First-principles data

When a (001) slab of CsPd₅Pb₃ intermetallic (space group P4/mmm) is calculated with r²SCAN, the E_vac − E_F is 1.18 eV.

We ran r²SCAN on the (001) surface of Ba2PdAu (space group P21/m) and found that its E_vac − E_F is 2.15 eV.

We ran r²SCAN+rVV10 on a (103) slab of lanthanum nickel silicide LaNi₂Si₂ (space group I4/mmm) (ISPIN = 1) and found that its E_vac − E_F is 3.70 eV.

We ran r²SCAN+rVV10 on a (110) slab of lanthanum rhodium silicide LaRhSi (space group P2₁3) and found that its E_vac − E_F is 2.73 eV.

When the (311) surface of RhH (space group Fm-3m) is calculated with r²SCAN, the E_vac − E_F is 5.35 eV.

When the (010) surface of PdO2 (space group Pnnm) is calculated with r²SCAN, the E_vac − E_F is 7.18 eV.

We ran PBE on a (100) slab of KAu₄Sn₂ intermetallic (space group I4/mcm) and found that its E_vac − E_F is 3.14 eV.

When a (010) slab of LaHfIr₂ intermetallic (space group Cmcm) is calculated with r²SCAN+rVV10, the E_vac − E_F is 2.63 eV.